Within EV93, NaMgBN2 in I-4m2 is found to have an ε∞ (isotropic average) of 2.913, a n∞ (orientational average) of 1.707 and a refractive index difference ne − no of 0.240.